When Ni2Pt3MnPd2 in Cmmm, #65 (constrained to the Fe2MnPt3Ni2 lattice) is calculated with DFT (PBEsol), the net moment is 0.59 μB/atom. We ran rev-vdW-DF2 on MnPTe3 in C2/m, #12 (ε_biax = -1% in the (001) plane) and found that its net moment is 0.00 μB/atom. We ran DFT-LDA on O3-NiNaO2 in R-3m, #166 and found that its net moment is 0.25 μB/atom. We ran PBEsol+U on spinel Cr2ZnO4 (ferromagnetic (001) planes stacked antiferromagnetically) and found that its net moment is 0.00 μB/atom. We ran DFT (PBE) on Co2Zr3Si7 in Cmmm, #65 and found that its net moment is 0.00 μB/atom. When Al4NiRu2Mn in Cmmm, #65 is calculated with DFT (PBE), the net moment is 0.26 μB/atom. We ran PBE+U on SbNi6AsO12 in F-43m and found that its net moment is 0.50 μB/atom. We ran hybrid DFT (HSE06) on TaCrO4 in I41md, #109 and found that its net moment is 0.50 μB/atom.